Simulation summary

With LDA, we obtain for Al3Rh2Ti (P4/mmm) (remark: doubtful: it includes the strain energy of another functional's geometry) an energy of formation of -0.86 eV per atom.